Within PBEsol, CuAgBr2 (P-4m2) (remark: doubtful: it includes the strain energy of another functional's geometry) is found to have an enthalpy of mixing ΔH_mix from the F-43m end members AgBr and CuBr of 5.496 meV per atom.